First-principles data

[HSE06+D3] octafluoronaphthalene (C₁₀F₈): computed band-gap energy = 4.08 eV
[r2SCAN+D3(BJ)] VZrPt2S8 [P3m1]: atomic volume = 19.3 Å³ per atom
[DFT (PBEsol)] VNbNa₂S₄ [P6̄m2]: computed band-gap energy = 0.33 eV
[r2SCAN meta-GGA] Be₂Hg₂SeTe₃ [P3m1], +1.6% biaxial strain in the (10-10) plane: atomic volume = 27.9 Å³ per atom
[HSE06 hybrid DFT] ordered AlAs₀.₈Sb₀.₂ [R3̄m] (remark: doubtful): electronic density of states near the Fermi level (within about 0.2 eV) = 0.214 states/eV per atom
[r2SCAN meta-GGA] Cu₇Ti₂ [Fmmm], on the lattice of Ti2Co7: θD from the mean sound velocity = 380.2 K
[DFT (PBEsol)] SnAg₂SrS₃Se [P2]: computed band-gap energy = 0.00 eV
[PET-OMat-S (machine-learned potential)] famatinite-type In₀.₇₅Ga₀.₂₅As, -3% uniaxial strain along [001]: atomic volume = 27.8 Å³ per atom